DFT results

We ran the study of adsorption in HSE06+D4 (starting from r2SCAN's structures) on a (11-21)-oriented surface of Hf6PtAl2 (P-62m) and found that its ΔE_O* (HSE06+D4) is -3.68 eV.